DFT results

r²SCAN+rVV10 gives Ge2TeSe in Pm a density of 5.73 g/cm³, an energy above competing phases of 58 meV/atom and a cohesive energy of 3.43 eV/atom.

r2SCAN gives In5PdY in P4/mmm an elongation of the equilibrium shape of 1, a flatness of the equilibrium shape of 1.002, a mean surface energy of the equilibrium shape of 0.72 J/m², a formation energy of a 5 nm particle of -0.375 eV per atom and a sphericity of the equilibrium shape of 0.93.